Calculated properties

Compound	Symmetry	Theory	Density of states within about 0.2 eV of the Fermi energy [states/eV per atom]
CdHg3SeTe3	P4/mmm	LDA	0.514